First-principles data

non-crystalline SiO2 with 4.1 surface OH groups per square nanometer, reaction O-H* + RuO4 → O-RuO3(OH)* at a full inhibitor layer of pivalic acid (bound by tBuCOOH + OH* → C5H9O2* + H2O; 2.8 per nm²), 1.45 nm² periodic slab, gas held at 10 Pa by transition-state theory on optB88-vdW//r2SCAN+rVV10 (remark: not checked against measurements; one patch of a glass that a learned potential made; the product can fall back, so it assumes a further step that takes 1 s; the slab has a lower form; with estimated vibrations) → log10 of the net rate per site in s⁻¹, ignoring competing reactions (150 °C) -19.4, log10 of the net rate per site in s⁻¹, ignoring competing reactions (250 °C) -18.0, log10 of the net rate per site in s⁻¹, ignoring competing reactions (350 °C) -17.0
pristine (100) surface of TiN, reaction WF6 → WF5* + F* at a full inhibitor layer of acetic acid (bound by AcOH → C2H3O2* + ½ H2; 5.6 per nm²), 1.78 nm² periodic slab, gas held at 10 Pa by transition-state theory on optB88-vdW//r2SCAN+rVV10 (remark: not checked against measurements; from a constrained structure, not a true saddle; its electronic state is in doubt; other bonds change too; the adsorbed precursor is ionized, so this holds only at about one per cell; the inhibitors move aside, over an unknown barrier; the product can fall back, so it assumes a further step that takes 1 s; with estimated vibrations) → log10 of the net rate per site in s⁻¹, ignoring competing reactions (250 °C) -6.8, log10 of the net rate per site in s⁻¹, ignoring competing reactions (400 °C) -8.2, log10 of the net rate per site in s⁻¹, ignoring competing reactions (550 °C) -9.0
bare Ru(0001), reaction HfCl4 → HfCl3* + Cl* at a full inhibitor layer of trichloro(propyl)silane (bound by Si(nPr)Cl3 → SiC3H7Cl* + 2 Cl*; 1.3 per nm²), 1.57 nm² cell, gas at 10 Pa by transition-state theory on r2SCAN+rVV10 (remark: not checked against measurements; a higher saddle may lie on the way; the inhibitors move aside, over an unknown barrier; the product can fall back, so it assumes a further step that takes 1 s; with estimated vibrations) → log10 of the net rate per site in s⁻¹, ignoring competing reactions (150 °C) 4.1, log10 of the net rate per site in s⁻¹, ignoring competing reactions (250 °C) 3.9, log10 of the net rate per site in s⁻¹, ignoring competing reactions (350 °C) 3.6
bare cobalt(0001), reaction MoOCl4 → MoCl4* + O*, 0.84 nm² periodic slab, gas held at 10 Pa by transition-state theory on r2SCAN+rVV10 (remark: this method missed its lab check on sticking probabilities; other bonds change too; the adsorbed molecule has a nearly broken bond; the path was followed in a higher electronic state; the product can fall back, so it assumes a further step that takes 1 s; with estimated vibrations) → log10 of the net rate per site in s⁻¹, ignoring competing reactions (150 °C) -2.4, log10 of the net rate per site in s⁻¹, ignoring competing reactions (250 °C) -2.1, log10 of the net rate per site in s⁻¹, ignoring competing reactions (350 °C) -1.8, log10 of the net rate per site in s⁻¹, ignoring competing reactions (450 °C) -1.7